{"compound": "tetragonal MgBe3Se4", "space_group": "P-4m2", "method": "DFT-HSE06", "calculated minimum direct band gap [eV]": 3.51, "calculated band gap with SOC [eV]": 3.37}
{"compound": "tetragonal HgAl2S4", "space_group": "I-4", "method": "DFT-HSE06", "calculated minimum direct band gap [eV]": 3.25, "calculated band gap with SOC [eV]": 3.14}
{"compound": "tetragonal Cd2SnSe4", "space_group": "I-4", "method": "DFT-HSE06", "calculated minimum direct band gap [eV]": 1.66}
{"compound": "Li2PbO3", "space_group": "C2/m", "method": "DFT-r2SCAN", "calculated minimum direct band gap [eV]": 2.28}